DFT results

Within G₀W₀@r2SCAN, trigonal F6HfIn2 (P-3m1) (against: water) is found to have a quasi-particle gap from single-shot GW of 2.80 eV. CuAgAu2 (P4/mmm) was studied in DFT-LDA, where its theoretical density equals 15.64 g/cm³, its decomposition energy ΔEd (compound minus competing phases) equals -3 meV/atom and its total DOS at the Fermi energy equals 0.27 per eV per atom. orthorhombic Cu2Ga9Y3 (Immm) was studied in r²SCAN, where its mean atomic volume equals 17.8 Å³/atom. cubic BaO6SrTa2 (Fm-3m) was studied in r²SCAN, where its shear modulus G equals 96 GPa and its E-modulus equals 248 GPa. orthorhombic Bi3F5O2 (Pnma) was studied in a learned potential, on slabs that it relaxed and DFT didn't, where its weighted surface energy ⟨γ⟩ from the Wulff construction (slabs optimised with an ML potential, not with DFT) equals 0.41 J m⁻², its Wulff area fraction of the main facet family from slabs relaxed with a machine-learning potential but not with DFT equals 32 %, its equilibrium crystal shape (ECS) flatness (slabs relaxed by ML potential, not DFT) equals 1.02, its elongation of the Wulff construction from slabs optimized with a machine learning interatomic potential but not with DFT equals 1.492 and its sphericity Ψ of the Wulff construction from slabs optimized with a machine-learned interatomic potential and not with DFT equals 0.88. Within RPA, on RPBE's structures, the (110) surface of TiNbN2 (P4/mmm) is found to have an E_ads^RPA(CO) of -0.70 eV. rhombohedral LiO48Ti16TlZn14 (R3) was studied in HSEsol, where its magnetization M equals 0.00 μ_B/atom. Within HSE, tetragonal BeCd3Te4 (I-42m) is found to have a calculated band gap of 1.98 eV. Co3NiSi8 (Pm-3m) was studied in r²SCAN, where its mean atomic volume equals 12.5 Å³/atom. Within r²SCAN, hexagonal OSb3Zr5 (P63/mcm) is found to have a surface energy of the most stable facet and termination of 0.46 J m⁻² and a work function Φ for the most stable facet and termination of 3.89 eV. Ba2ZnTeO6 (C2/m) was studied in r2SCAN+rVV10, where its mean atomic volume equals 13.9 Å³/atom. The (30-31) surface of hexagonal Cu2PrPt3 (P6/mmm) was studied in r²SCAN (remark: perhaps lowered by a distortion), where its surface energy equals 1.65 J m⁻². Within r²SCAN, the (11-1) surface of Ba3LaO4 (C2/m) is found to have a surface energy of 0.44 J m⁻². The (11-2) surface of monoclinic Au6Ca (C2/c) was studied in r²SCAN, where its surface energy equals 1.00 J m⁻². Within r2SCAN+rVV10, the (20-1) surface of monoclinic Br2Cl2Si (C2/c) is found to have a surface energy of 0.10 J m⁻². Within HSEsol, monoclinic CaSc2Se4 (P2/m) is found to have a mean atomic volume of 24.7 Å³/atom. rhombohedral C3Cr2Ti2 (R-3m) (no spin) was studied in r²SCAN, where its theoretical density equals 5.61 g/cm³, its cohesive energy of the solid equals 6.06 eV atom⁻¹ and its total DOS at the Fermi energy equals 0.692 per eV per atom. Within r²SCAN, ErCoSi2 (Cmcm) is found to have a shear modulus G of 65 GPa and an E-modulus of 169 GPa. Within RPA, on RPBE's structures, the (100) surface of LaMgRu (C2/m) (sites: 2) is found to have an E_ads^RPA(CO) of -1.41 eV. rhombohedral MgMn2O6Sn (R3) was studied in r2SCAN+U+rVV10, where its maximum atomic magnetic moment μ_max equals 4.03 μB, its μ_0M_s equals 0.87 T and its FM stabilisation energy against the most favourable competing order equals 24 meV per magnetic atom. N_i in L12 Al3Sc (Pm-3m) was studied in r²SCAN, where its binding energy of a single interstitial N atom equals 0.59 eV, its change in cell volume induced by one extra nitrogen atom equals 5.4 Å^3 and its ΔM_tot of the cell on adding one N atom equals 0.00 μB. Within r²SCAN, orthorhombic Ir2La2Ni (Cmce) is found to have a bulk modulus B of 121 GPa. orthorhombic AlFeMn (Pmmm) was studied in r²SCAN (remark: 55% if the elements aren't told apart), where its percentage of total facet area from the dominant form in the equilibrium morphology equals 36 %. The (100) surface of tetragonal MnO4Pr (I41/amd) was studied in the study of adsorption in HSE06 (starting from r2SCAN's structures), where its ΔE_ads(OH) at the HSE06 level equals 2.16 eV. The (011) surface of orthorhombic GaGe2Y2 (Immm) was studied in r²SCAN, where its surface energy equals 0.97 J m⁻². ZrMnGe (P-62m) was studied in GGA-PBEsol, where its bulk modulus B equals 129 GPa. Within r²SCAN, Hf4ZrN5 (I4/m) is found to have a magnetization M of 0.00 μ_B/atom. Within an optimally tuned hybrid with spin-orbit coupling, tetragonal AgCuGa2Se4 (I-4) is found to have a calculated band gap of 1.53 eV. Within r²SCAN, Y4Sn2C (I4/mmm) is found to have a surface energy of the most stable facet and termination of 0.64 J m⁻². V_S× in cubic Al4GeS4 (Pa-3) (S-rich) was studied in r²SCAN, where its defect formation energy equals 3.67 eV. Within r2SCAN+rVV10, the (112) surface of BeSnSb2 (I-42d) (remark: may be polar) is found to have a surface energy of 0.78 J m⁻². trigonal N4Ti5 (P-3m1) was studied in r²SCAN, where its mean atomic volume equals 10.4 Å³/atom.